SCAN gives FrInTe2 (francium indium telluride) [P63/mmc] a volume of 38.6 Å³ per atom.
LDA (VWN) predicts that intermetallic MnAu2 [I4/mmm] has a net magnetic moment μ of 1.33 μ_B/atom. Experiment gives it a saturation moment per atom of 1.16 μB (in a saturating field, field-induced ferromagnetic state, above 20 kOe).
r²SCAN+D3(BJ)-ATM+SOC predicts that Bi2 O5 Si1 [Cmc21] (uniaxial [100] strain of -2%) has a volume of 13.7 Å³ per atom.
DFT (LDA) predicts that AgSnI3 (silver tin iodide) [P1] has a calculated energy band gap of 1.18 eV.